Computed values

Task: estimate the PBEsol on HSE06 geometries result for Rh on Si's site in 3C-SiC (F-43m) (3C polytype, charge 0, spin 1/2, about C3v symmetry, nucleus: Si with 4 C at 1.86 to 1.89 Å, 3.1 Å from the atom with the most spin, mean of 3 alike) (remark: the isotropic part lacks core polarization).
Answer: ²⁹Si a_iso 4.90 MHz and ²⁹Si anisotropic hyperfine parameter b (with A∥ = a + 2b) -0.14 MHz

Task: estimate the harmonic transition-state theory on r²SCAN+rVV10//rev-vdW-DF2 result for the reaction NH* → H* + N* on Ir(100) (remark: the same calculation in rev-vdW-DF2 missed its lab check on barriers).
Answer: log10 of the forward rate coefficient in s⁻¹ at 200 °C 2.0, log10 of the forward rate coefficient in s⁻¹ at 300 °C 4.0, log10 of the forward rate coefficient in s⁻¹ at 400 °C 5.4 and log10 of the backward rate constant in site⁻¹ s⁻¹ at 300 °C and unit coverages 4.7

Task: estimate the r²SCAN+rVV10 on rescaled r²SCAN geometries result for the V_Al–I complex in AlN2Ti (I41/amd) (I next to 6 N and 1 Ti, one Ti atom moved from its own site to a site of Al, including the vacancy's formation, I taken from I2 gas, removed Al referred to the pure element) (remark: not checked against measurements).
Answer: dissolution energy neglecting zero-point vibrations 11.30 eV and solution energy with zero-point vibrational energy (ZPVE) evaluated at the r2SCAN level 11.33 eV

Q: What does HSE06 ΔSCF on r²SCAN geometries give for an O atom (neighbours Zn at 1.92 Å (which has 4 O), In at 2.05 Å (5 O), In at 2.12 Å (5 O); 2.47 Å from the defect) at an O vacancy (charge +2; the missing O was bonded to 3 In; nearest metals In at 2.2 Å, In at 2.4 Å, In at 2.7 Å, Zn at 2.9 Å and In at 3.4 Å) in amorphous indium-zinc oxide (5:1 In:Zn) (remark: not checked against measurements; a learned potential made the glass; without the cell's charged background, about 0.2 eV higher per unit of positive charge)?
A: The O 1s binding energy relative to the average for oxygen in the defect-free film is 0.36 eV.

Q: What does r²SCAN+rVV10 with HSE06 band edges give for interstitial Ru in 2H-MoTe2 (Δμ_i = 0 for all elements, relative to the elemental phases) (remark: a lower state may be missing; not checked against measurements)?
A: The formation energy with the Fermi level at midgap is 2.28 eV and the favored charge state for the Fermi level at the gap center is 0.00 e.

Q: What does RPBE on rescaled rev-vdW-DF2 geometries give for titanium replacing one molybdenum atom 2.3 Å below the tetragonal MoSi2(110) surface terminated by molybdenum and silicon (remark: the same calculation in rev-vdW-DF2 missed its lab check on pure metals)?
A: The E_sub (Ti replacing Mo, solid Ti and Mo as references) is 0.30 eV and the segregation energy relative to the equivalent site 4.6 Å below the surface (negative if this site is favored) is -0.07 eV.

Task: estimate the r2SCAN result for In diffusion along the (10-11)[1-210] symmetric tilt grain boundary in hcp Ru (remark: this method missed its lab check).
Answer: segregation energy from the Ru lattice interior, most stable bulk site as reference (negative = stable segregation) -0.34 eV

Task: estimate the r2SCAN result for a Ga atom (neighbours O at 1.82, 1.84, 1.85 and 1.87 Å; nearest metal In at 3.11 Å; 2.11 Å from the defect) at an O vacancy (charge +2; the missing O was bonded to 4 Ga; nearest metals Ga at 2.1 Å, Ga at 2.3 Å, Ga at 2.4 Å, Ga at 2.7 Å and Ga at 3.1 Å) in amorphous In-Ga oxide (In:Ga = 1:5) (remark: such values missed their lab check; a learned potential made the glass; includes a lasting rearrangement of the glass).
Answer: C_Q(⁷¹Ga) 21.3 MHz and quadrupole asymmetry parameter η 0.70

Q: What does PBEsol give for the band of the antisymmetric C-H stretch of CH3 bonded to Al (4 modes per cell) at the reacting site after the step O-SiMe3* + AlMe3 → O-AlMe2* + SiMe4 (earlier: SiMe3(NMe2) binds at O-H and loses NMe2 as HNMe2) on α-cristobalite SiO2(101) surface with 4.9 single silanol groups per nm² (cell covering 1.6 square nanometres) (remark: such values missed their lab check in r2SCAN+rVV10; the product may have lower forms)?
A: The intensity-weighted harmonic frequency ΣI_iω_i/ΣI_i is 3005 cm-1.

Q: What does PBE0-D3(BJ) on r²SCAN+rVV10 geometries give for the reaction P-O + CH3OH → P-OCH3 + H-O of one molecule with one P-O bond in amorphous phosphosilicate with a 1:8 phosphorus-to-silicon atom ratio (represented by Si32P4O74) (single site picked for low TS energy, d(P–O) = 1.58 Å, attacked P coordination 4 O, leaving O coordination 1 P + 1 Si, ∠P–O–Si = 137°) (remark: the glass is a bond-switching model; the highest of 2 saddles; the H passes by way of another atom; a higher saddle may lie on the way)?
A: The calculated zone-centre energy gap of the cell at the reaction's saddle point is 7.26 eV.

Task: estimate the HSE06 on r²SCAN geometries result for an In atom (bonded to 5 O; 3.02 Å from the defect) at an O vacancy holding two H (charge +2; as one H on metal and a hydroxyl; the missing O was bonded to 2 In and 2 Ga; nearest metals Ga at 1.9 Å, Ga at 2.4 Å, In at 2.5 Å, In at 3.0 Å and In at 3.4 Å) in a-InGaZnO (In:Ga:Zn = 2:3:1) (remark: such values missed their lab check, which had only other elements; a learned potential made the glass).
Answer: C_Q(¹¹⁵In) 324 MHz

Q: What does optB88-vdW//rev-vdW-DF2 give for the reaction Ti(N(CH3)2)2Cl2* → Ti(CH3NCH2)(N(CH3)2)Cl2* + H* on Al-terminated Al3Ti(110) precovered with 5.0 C2H5 per nm² (1.4 nm² cell) (remark: the same calculation in rev-vdW-DF2 missed its lab check on clean surfaces' barriers; the barrier may be too high, as the path starts above the reactants' lowest state; the program warned about an electronic state; the layer rearranges into a higher form than its reference, and a lower one may exist)?
A: The intrinsic activation energy of the surface step, from the adsorbed reactant is 2.19 eV and the TS energy vs. gas-phase reactant is 1.45 eV.

Q: What does LC-ωPBE-D3(BJ)/SMD//B3LYP-D4 give for the aqueous-phase reaction SiH3-SiH3 + HF2⁻ (Si–Si cleavage, Si cluster model) (no explicit water beyond the model, etchant concentration 1 mol·L⁻¹, associative mechanism) (remark: this method missed its lab check; B3LYP-D4 and ωB97M-V disagree, so the saddle may be misplaced; with so few waters the barrier may be far off)?
A: The ΔG‡ at 25 °C (maximum rise in G from the reactants or any prior minimum) is 88.3 kJ mol⁻¹ and the log10 of the Eyring rate constant per bond (s⁻¹) at 25 °C and 1 M etchant is -2.7.

Q: What does r2SCAN give for an O atom (bonded to 2 In and 1 Zn; to 3 In and 1 Zn without the defect; 2.20 Å from the defect) at interstitial H (charge -1; as H on metal; nearest metals In at 1.8 Å, In at 1.9 Å, In at 2.8 Å, Ga at 3.1 Å and In at 3.5 Å) in a-InGaZnO (In:Ga:Zn = 5:1:6) (remark: such values missed their lab check; a learned potential made the glass; usually not the lowest form at this charge; includes a lasting rearrangement of the glass)?
A: The ¹⁷O QCC (C_Q) is 3.95 MHz and the quadrupole asymmetry parameter η is 0.24.

Q: What does r²SCAN+rVV10 give for OH adsorbed on hydroxylated monoclinic ZrO2(-111), with 2.3 terminal OH, 2.3 bridging OH and 2.3 H2O per nm² (molecular adsorption, coverage 0.75 nm⁻²)?
A: The shortest O_ads–Zr_surf bond distance is 2.08 Å, the shortest donor-H-to-acceptor distance in O-H···O hydrogen bonds from the surface is 1.67 Å and the largest Δd(O-H) on adsorption is -0.010 Å.

Task: estimate the PBE0-D3(BJ)/SMD//B3LYP-D4 result for Si nitride Si-N bond cleavage by OH⁻ (Si(NH2)2(OH)-NHSiH3 cluster, aqueous phase) (plus 2 explicit H2O, etchant conc. 1 M, proceeding associatively) (remark: this method missed its lab check; the change with temperature is unreliable; ωB97M-V's Si-N barriers are far below those from measured etch rates).
Answer: log10 of the Eyring rate constant per bond (s⁻¹) at 80 °C and 1 M etchant 2.5

Task: estimate the ωB97M-V//ωB97X-D3(BJ) result for the gas-phase dissociation MnEt(CO)5 → MnEt(CO)4 + CO (remark: not checked against measurements).
Answer: BDE at 0 K 0.86 eV

Q: What does r2SCAN give for TaC (Fm-3m) (in tension along [111], other stresses relaxed)?
A: The true stress at 1% elongation is 4.81 GPa, the true stress at 2.5% elongation is 11.9 GPa, the true stress at 5% elongation is 23.5 GPa, the true stress at 7.5% elongation is 33.8 GPa and the true stress at 10% elongation is 43.5 GPa.

Q: What does HSE06 on r²SCAN geometries give for an In atom (bonded to 5 O; to 6 O without the defect; 2.54 Å from the defect) at interstitial H (charge -1; as a hydroxyl; nearest metals Ga at 2.3 Å, In at 2.5 Å, In at 2.5 Å, In at 2.8 Å and Ga at 3.1 Å) in amorphous indium-gallium oxide (1:2 In:Ga) (remark: such values missed their lab check, which had only other elements; a learned potential made the glass; metals trap two of the electrons, and in HSE06 such forms are almost never as stable as charge +1; includes a lasting rearrangement of the glass)?
A: The C_Q(¹¹⁵In) is 230 MHz.

Task: estimate the HSE06 result for a substitutional In impurity neighboring a substitutional Te impurity in Si (spin magnetic moments of 0 and 1 μB in charge states +1 and 0, respectively) (remark: depends on the cell's size).
Answer: (+1/0) CTL above the VBM 1.06 eV and (+1/0) CTL below the CBM 0.07 eV

Task: estimate the rev-vdW-DF2 with spin-orbit coupling result for a 6-layer stack of MoS2 in AbA BcB CaC BcB CaC AbA stacking (sites lettered from the bottom, anions in capitals) (remark: not checked against measurements).
Answer: calculated band-gap energy 0.88 eV

Q: What does HSE06 give for missing O atom with F added, near the boundary of amorphous HfO2 on amorphous InGaZn4O7 (1.0 Å from interface 1 on the amorphous HfO2 side) (remark: one site in one model; the defect moves or rebonds away from this site; a lower structure may be missing; not checked against measurements)?
A: The E_b (positive if bound) vs. interstitial F 4.1 Å into amorphous HfO2, E_F at the valence band maximum of amorphous InGaZn4O7 is 0.27 eV and the binding energy (positive if bound) relative to interstitial F 4.1 Å into the amorphous HfO2, Fermi level at mid-gap of amorphous InGaZn4O7 is 0.27 eV.

Task: estimate the PBEsol ΔSCF on r²SCAN+rVV10 geometries result for a surface Si atom (bonded to 3 N, and to F of the adsorbate; 0.2 Å below the adsorbate-free surface's top heavy atom; one of 2 alike) beside reacted F2 (split into 2 × F (on Si)) on bare (0001)-oriented β-Si3N4 surface (θ = 0.67 nm⁻²) (remark: its lab check passed, but had no case like this; the surface is metastable, as it has a lower form; other products may be lower).
Answer: Si 2p3/2 BE (vs. E_vac of the adsorbate-free surface, one-point calibration to experiment) 106.57 eV and E_B(Si 2p3/2) − E_B(substrate Si 2p3/2) -0.15 eV

Q: What does r2SCAN give for a substrate-free layer, 1.91 nm thick, parallel to the (110) plane of AlSc (Pm-3m) (thickness of 8 atomic planes) (remark: this method missed its lab check on elements' work functions)?
A: The work function Φ is 3.61 eV.

Q: What does r²SCAN+rVV10 give for a short-circuited TiN(111)/Hf0.5Zr0.5O2(001)/TiN(111) capacitor with a polar Pca2_1 film and Ti-terminated electrodes (8 cation planes thick, ordered alloy, rock-salt TiN strained to fit the film, abrupt single-domain model, polarization counted from cubic fluorite, with Mo in place of the metal of the electrode's first plane at its top interface) (remark: not checked against measurements; such voltages were far off in lab checks, mostly with the wrong sign)?
A: The (φ_n^top − φ_n^bottom)/e at zero displacement field is 0.97 V.

Q: What does transition-state theory on RPBE give for a single Ag atom adsorbed at a close-packed step of Ni(100) (remark: the same calculation in r2SCAN+rVV10 missed its lab check on barriers; the prefactor is assumed, and may be tenfold off)?
A: The exchange rate per path for step descent at 25 °C is 3.6e-06 s⁻¹, the exchange rate per path for step descent at 100 °C is 0.013 s⁻¹, the exchange rate per path for step descent at 250 °C is 150 s⁻¹ and the exchange rate per path for step descent at 400 °C is 27000 s⁻¹.

Q: What does r2SCAN give for a freestanding NW (wire axis ∥ [0001], D = 0.61 nm) of Al3Cu2 (P-3m1) (Al6Cu4 per period, 10 atoms in total) (remark: partly reconstructed from the ideal cut)?
A: The average bond length change upon relaxation from the ideal cut is -1.0 % and the maximum wire width measured from nucleus to nucleus is 4.8 Å.

Q: What does harmonic transition-state theory on RPBE//rev-vdW-DF2 give for the reaction Si3H8* → SiH3SiH2SiH2* + H* on Si-terminated NbSi2(10-12) precovered with 5.2 I per nm² (1.53 nm² cell) (remark: an adsorbed state may be short-lived; the surface itself rearranges; the layer rearranges into a higher form than its reference, and a lower one may exist; no saddle, as the path falls straight to the products; the reactant is unbound in this method, so this means little)?
A: The log10 of the forward rate coefficient in s⁻¹ at 200 °C is 11.0, the log10 of the forward rate coefficient in s⁻¹ at 300 °C is 11.0 and the log10 of the forward rate coefficient in s⁻¹ at 400 °C is 11.0.

Task: estimate the r²SCAN ΔSCF on r²SCAN+rVV10 geometries result for an N atom (bonded to 2 C and Al, and to Mo of the surface; one of 3 alike) of intact adsorbed Al(NMe2)3 on clean Mo(110) (θ = 0.89 nm⁻²) (remark: its lab check passed, but had no case like this).
Answer: N 1s binding energy (referenced to the Fermi level, calibrated to one measured line) 398.83 eV

Q: What does PBE0-D3(BJ)//ωB97X-D3(BJ) give for the gas-phase dissociative electron attachment e⁻ + Mg(NH2)(NHtBu) → Mg(NH2) + NHtBu⁻ (remark: not checked against measurements)?
A: The thermochemical reaction threshold ΔE(0 K) is 2.51 eV.

Task: estimate the HSE06 on r²SCAN geometries result for P-4m2 InAlP2 doped with 1.4×10^21 cm^-3 Ge on P sites (6.25% substitution) (atomically ordered alloy, neutral dopants on a regular lattice, r2SCAN cell of the dopant-free crystal, SOC off) (remark: not checked against measurements; its carriers are neither clearly free nor bound).
Answer: calculated energy gap between the highest occupied and lowest unoccupied bands of the doped cell on the k-point mesh 0.167 eV

Task: estimate the ωB97X-D3(BJ) result for the gas-phase ligand exchange TaH3Cp2 + SiH3N(CH3)2 → TaH2(N(CH3)2)Cp2 + SiH4.
Answer: distance between the newly bonded Ta and N atoms in the first product 2.09 Å, Ta–N Mayer bond order in the first product (new bond) 0.94, charge on Ta in the first product from Hirshfeld population analysis 0.39 e, r_Si–H (new bond in product 2) 1.48 Å, Mayer bond order of the new Si-H bond in the second product 0.96 and net charge on Si in the second product from Hirshfeld population analysis 0.29 e